Simulation summary

- bare Si(100) slab with p(2×2) dimer buckling, Cl atom (bonded to Si of the surface) of reacted Si2Cl6 (split into Cl5Si2 (on Si) and Cl (on Si)), adsorbed at a surface density of 0.85 × 10¹⁴ per cm²: r²SCAN ΔSCF on r²SCAN+rVV10 geometries (remark: not checked against measurements; other products may be lower) ΔE_B(Cl 2p3/2) relative to Si-bonded Cl in Si2Cl6 gas -2.43 eV, initial-state Cl 2p3/2 chemical shift referenced to Si-bonded Cl in the free Si2Cl6 molecule -0.51 eV, final-state effect on the Cl 2p3/2 core-electron binding energy shift from Cl bonded to Si in gaseous Si2Cl6 -1.92 eV
- Ti-O bond breaking by HF(aq) plus H3O⁺(aq) in TiO2 modeled as a Ti(OH)3-OTi(OH)3 cluster, 3 additional explicit water molecules, 1 M preassociated etchant, incoming ligand binds to the metal first: ωB97M-V/SMD//B3LYP-D4 (remark: this method missed its lab check; the metal has fewer neighbors than in many solids, so may react far more easily than its film; the metal may hold too few waters; ωB97M-V's barriers on metals are below measured ones; forms with a further bridge, which can be much lower, were left out) effective activation Gibbs energy at 25 °C (maximum rise above the lowest preceding minimum, reactants included) 52.9 kJ/mol, log₁₀(k_TST/s⁻¹) per bond (25 °C, [preassociated etchant] = 1 M) 3.5
- α-cristobalite SiO2(101) with 4.9 single silanols per nm², band of the antisymmetric C-H stretch of CH2 bonded to C and Si (mixed with the antisymmetric C-H stretch of CH2 bonded to two C; one mode per cell) at the reacting site after the step O-H* + Si(nPr)Cl3 → O-Si(nPr)Cl2* + HCl, 1.6 nm² cell: PBEsol (remark: such values missed their lab check in r2SCAN+rVV10; the product may have lower forms) harmonic frequency 2975 cm^-1
- β-Ga2O3 (space group C2/m, no. 12), diffusion of interstitial Fe, path: the lowest for long-range travel along one line, charge +2: PBEsol (remark: not checked against measurements) migration barrier E_m 0.35 eV
- pristine RuAl (110) facet, surface Al atom (bonded to 6 Ru and 3 Al, and to N, C and Co of the adsorbate; 0.2 Å below the adsorbate-free surface's top heavy atom) beside intact adsorbed Co(CO)3(NO), adsorbed at a surface density of 1.00 × 10¹⁴ per cm²: PBEsol ΔSCF on r²SCAN+rVV10 geometries (remark: its lab check passed, but had no case like this; its calibration, in a metal, may not carry over; at best metastable, as a reacted form is lower) Al 2p3/2 core-level binding energy relative to E_F (calibrated against one experimental peak) 72.42 eV
- interstitial H at the Σ11 (113)[1-10] symmetric tilt grain boundary in fluorite CoSi2, solute coverage 2.13 atoms/nm²: r²SCAN + Landauer transport (remark: this method missed its lab check on pure metals' clean boundaries) Δγ_GB (specific resistance change from the clean GB) 0.47 fΩ m², area-normalized resistance 2.43 fΩ m², 1 − T̄ (T̄ = mean electron transmission probability) 66.1 %, conductance per area from the Landauer formula 0.2717 ×10¹⁵ S/m²
- amorphous InGaZnO4 with a low mass density of 5.53 g cm⁻³, O atom (bonded to 2 In and 1 Zn; to 1 In, 1 Ga and 1 Zn without the defect; 1.57 Å from the defect) at an O vacancy (charge +2; the missing O was bonded to 3 In and 1 Ga; nearest metals In at 1.7 Å, Ga at 2.5 Å, In at 2.5 Å, In at 2.6 Å and Zn at 3.0 Å): r2SCAN (remark: such values missed their lab check; a learned potential made the glass; includes a lasting rearrangement of the glass) oxygen-17 quadrupolar coupling C_Q 5.08 MHz, EFG asymmetry parameter η 0.35
- gas-phase dissociative ionization e⁻ + Y(vinyl)Cl2 → Y(vinyl)Cl⁺ + Cl + 2 e⁻: CCSD(T)//ωB97X-D3(BJ) (remark: not checked against measurements) thermodynamic threshold (T = 0 K) 11.37 eV
- AgO (space group P4_2/mmc, no. 131), r2SCAN lattice parameters and atomic positions: PBEsol + Boltzmann transport with a constant relaxation time (remark: the same calculation in r2SCAN missed its lab check on Hall coefficients for a constant mean free path) ordinary low-field Hall coefficient R_H for B ∥ a at 295 K (negative for electrons) -3.30 ×10⁻¹⁰ m³/C, initial slope dρ_H/dB of the ordinary Hall resistivity at 295 K for B ∥ c (negative if electron-like) 0.900 ×10⁻¹⁰ m³/C, ordinary R_H at 295 K (low-field limit, directional average, negative if electron-like) -1.90 ×10⁻¹⁰ m³/C
- fluorinated monoclinic HfO2(-111), with 18.3 F per nm², band of the Hf-F stretch of F bonded to three Hf (mixed with the skeletal bend at Hf bonded to five F and four O; skeletal bend at Hf bonded to four F and three O; 5 modes per cell), lateral cell size 1.3 nm²: r²SCAN+rVV10 (remark: less sure, as it couples to atoms that were held) contribution of the assigned motion to the band 60 %
- surface reaction HCHO(ads) → HCO(ads) + H(ads) on C49-TiSi2(021) with Si termination (lattice parameters a < c < b): r²SCAN+rVV10//rev-vdW-DF2 (remark: the same calculation in rev-vdW-DF2 missed its lab check; the surface itself rearranges) E_a from the adsorbed reactant 1.22 eV
- the gas-phase protolysis Rh(CH2CHCH2)(CO)2 + N2H4 → Rh(NH2NH)(CO)2 + CH3CHCH2: transition-state theory with Eckart tunneling on PBE0-D3(BJ)//ωB97X-D3(BJ) (remark: the same calculation in ωB97M-V missed its lab check on rates) log10 of the high-pressure-limit rate constant (cm³ molecule⁻¹ s⁻¹) at 100 °C -22.5, log10 of the high-pressure-limit rate constant (cm³ molecule⁻¹ s⁻¹) at 200 °C -20.9, log10 of the high-pressure-limit rate constant (cm³ molecule⁻¹ s⁻¹) at 300 °C -19.7, log10 of the high-pressure-limit rate constant (cm³ molecule⁻¹ s⁻¹) at 400 °C -18.9
- amorphous phase of In-Ga-Zn-O with 3:2:1 cation stoichiometry, O atom (neighbours In at 2.06 Å (which has 6 O), In at 2.12 Å (5 O), In at 2.13 Å (6 O), In at 2.18 Å (6 O)), melt-quench model no. 1, without defects: r²SCAN ΔSCF (remark: not checked against measurements; a learned potential made the glass) O 1s core-level binding energy shift relative to the O average in the defect-free film -0.38 eV
- gas-phase reaction Cr(CO)5(PEt3) → Cr(CO)5 + PEt3: a collision-limit estimate on CCSD(T)//PBE0-D3(BJ) (remark: not checked against measurements; the program warned about an electronic state) upper-limit estimate of log10(k_∞ / s⁻¹) at T = 200 °C -4.6, upper-limit estimate of log10(k_∞ / s⁻¹) at T = 300 °C -0.3, upper-limit estimate of log10(k_∞ / s⁻¹) at T = 400 °C 2.7
- C (space group Fd-3m), Mo on C's site, charge -1, 1 unpaired electron, no free-carrier scattering, 1e20 defects/cm³: HSE06 (partly with r²SCAN force constants) + T-matrix and Boltzmann transport (remark: the same calculation in r2SCAN missed its lab check on dopants that give free carriers; leaves out scattering by the defect's spin or reorientation; rough, as its electronic state depends on the k-points; the force constants are rough) average mass-only phonon-defect scattering rate at 4 THz 3.1 ns⁻¹, average mass-only phonon-defect scattering rate at 6 THz 35 ns⁻¹, average mass-only phonon-defect scattering rate at 8 THz 540 ns⁻¹, average mass-only phonon-defect scattering rate at 12 THz 150 ns⁻¹, average mass-only phonon-defect scattering rate at 16 THz 67 ns⁻¹, average mass-only phonon-defect scattering rate at 24 THz 75 ns⁻¹
- bond cleavage in gaseous BF2I⁻ yielding BFI⁻ and a neutral F atom: ωB97M-V//ωB97X-D3(BJ) (remark: not checked against measurements) D(0 K) 5.29 eV
- gas-phase dissociation SiH(NHtBu)2 → Si(NHtBu)2 + H: B2GP-PLYP-D3(BJ)//ωB97X-D3(BJ) (remark: not checked against measurements) 0 K bond dissociation energy 1.69 eV
- AlH(N(CH3)2) adsorbed on W(110): r²SCAN+rVV10//rev-vdW-DF2 (remark: the same calculation in rev-vdW-DF2 missed its lab check) formation energy (reference phases: Al(s), CH4(g), NH3(g), H2(g)) -0.56 eV
- gas-phase silylation CoCp2 + SiH4 → Co(SiH3)Cp + CpH: ωB97X-D3(BJ) S(products) − S(reactants) at 298 K and 1 bar 67.4 J/(mol K), change in zero-point energy on reaction 6.1 kJ/mol
- Cu(111) (clean surface), Cl atom (bonded to P; one of 3 alike) of intact adsorbed PCl3, adsorbed at a surface density of 1.14 × 10¹⁴ per cm²: PBEsol ΔSCF on r²SCAN+rVV10 geometries (remark: not checked against measurements; at best metastable, as a reacted form is lower) Cl 2p3/2 core-electron binding energy shift (ΔCEBE) relative to Cl bound to P in an isolated PCl3 molecule once the adsorbate-free substrate's work function is added -2.23 eV
- amorphous phase of In-Ga-Zn-O with 1:3:2 cation stoichiometry, O atom (bonded to 2 In and 1 Ga at 1.84 to 2.19 Å), melt-quench model no. 1, without defects: HSE06 on r²SCAN geometries (remark: such values missed their lab check; a learned potential made the glass) oxygen-17 quadrupolar coupling C_Q 3.94 MHz
- Si2ON2 (space group Cmc21), interstitial Mn: DD-RSH-CAM (remark: a lower state may be missing; less sure for a partly filled d or f shell; the host's gap may be too wide; this method missed its lab check) (+2/+1) defect level above the top of the valence band 5.43 eV, (+2/+1) defect level below the bottom of the conduction band 2.68 eV, (+1/0) defect level above the top of the valence band 5.80 eV, (+1/0) defect level below the bottom of the conduction band 2.30 eV, (0/−1) defect level above the top of the valence band 6.17 eV, (0/−1) defect level below the bottom of the conduction band 1.93 eV
- amorphous Ta2O5 with 4.7 OH per 100 Å² of surface, full inhibitor layer of aniline (bound by aniline + OH* → C6H6N* + H2O), inhibitor coverage 3.9 nm⁻² (molecules), 1.27 nm² cell: r²SCAN+rVV10 (remark: one patch of a glass that a learned potential made; the full layer is unfavourable at 200 °C and 100 Pa; the slab has a lower form) highest occupied Kohn-Sham eigenvalue of the slab, measured from the vacuum level -4.81 eV, conduction-band edge of the slab with respect to the vacuum level -3.19 eV
- amorphous phase of In-Ga-Zn-O with 5:1:3 cation stoichiometry, O atom (neighbours Zn at 2.08 Å (which has 4 O), In at 2.14 Å (5 O), In at 2.15 Å (5 O), In at 2.28 Å (6 O); 2.69 Å from the defect) at an O vacancy (charge 0; the missing O was bonded to 2 In and 2 Zn; nearest metals In at 1.4 Å, Zn at 1.8 Å, Zn at 2.6 Å, In at 2.6 Å and Zn at 3.1 Å), 1 eV broadening, energies calibrated against the measured ZnO peak: LAK with a full core hole on r²SCAN geometries (remark: such values missed their lab check; a learned potential made the glass) rising-edge energy at 0.25 Mb in the O K-edge absorption spectrum 531.47 eV, centre of gravity of the oxygen K-edge X-ray absorption spectrum over 528–548 eV 538.06 eV, O K-edge XAS peak position (1st of 3 peaks) 533.4 eV, absorption peak position E_peak at the O K edge (peak 2 of 3) 535.7 eV, energy position of peak 3 of 3 in the O K-edge absorption spectrum 539.7 eV
- gas-phase reaction HfCl3(O2CH) → HfHCl3 + CO2: transition-state theory on r²SCAN-D4//PBE0-D3(BJ) (remark: not checked against measurements; the saddle lies below the separated products) log10 k∞ (s⁻¹) at 200 °C -5.4, log10 k∞ (s⁻¹) at 300 °C -2.2, log10 k∞ (s⁻¹) at 400 °C 0.1
- the reaction CH3CH2CH2* → CH3CHCH2* + H* on Si-terminated tetragonal MoSi2(112): r²SCAN+rVV10//rev-vdW-DF2 (remark: not checked against measurements) reaction energy E_rxn, non-interacting separate adsorbates 0.20 eV
- Ir(111) (clean surface), C atom (in C4MoO4; bonded to O and Mo, and to Ir of the surface) of reacted Mo(CO)6 (split into C4MoO4 (on Ir) and 2 × CO (on Ir)), adsorbed at a surface density of 0.98 × 10¹⁴ per cm²: PBEsol ΔSCF on r²SCAN+rVV10 geometries (remark: its lab check passed, but had no case like this; other products may be lower) C 1s core-level binding energy relative to E_F (calibrated against one experimental peak) 285.50 eV
- amorphous TiO2 with 4.1 OH per 100 Å² of surface, bis(cyclopentadienyl)ruthenium adsorbed, lateral cell area: 1.46 nm²: r²SCAN+rVV10 (remark: not checked against measurements; one patch of a glass that a learned potential made) adsorption energy for molecular (undissociated) adsorption, negative if favorable -1.06 eV
- gas-phase reaction GaH2(OiPr) → GaH(OiPr) + H: PBE0-D3(BJ) (remark: not checked against measurements) bond dissociation enthalpy at 298 K 317.9 kJ/mol, reaction entropy at a temperature of 298 K and a pressure of 1 bar 115 J/(mol K)
- gas-phase reaction MoH2Cp2 → MoH2Cp + Cp: ωB97M-V//PBE0-D3(BJ) (remark: not checked against measurements; unsure, as CCSD(T) disagrees; a ground state's spin is unsure) molar reaction enthalpy at 298 K 484.7 kJ/mol
- the reaction CH2C(C)CH* → CH2CC* + CH* on Ru(0001) precovered with 3.9 O per nm², 1.02 nm² cell: RPBE//rev-vdW-DF2 (remark: not checked against measurements) reaction energy E_rxn, non-interacting separate adsorbates -0.24 eV
- rutile TiO2 supercell (24 formula units) containing 1 oxygen vacancy and 2 Al substituting for Ti, lowest arrangement found, stress-free, space group Amm2, the ideal rutile cell's axes a ≤ b: PBEsol on r²SCAN+rVV10 geometries (remark: not checked against measurements) average aluminum Born charge along a 4.08 e, bb component of the Born effective charge tensor averaged over Al sites 4.08 e, average dynamical effective charge of aluminum in the c direction 3.47 e, average titanium Born charge along a 5.72 e, bb component of the Born effective charge tensor averaged over Ti sites 5.72 e, average dynamical effective charge of titanium in the c direction 7.26 e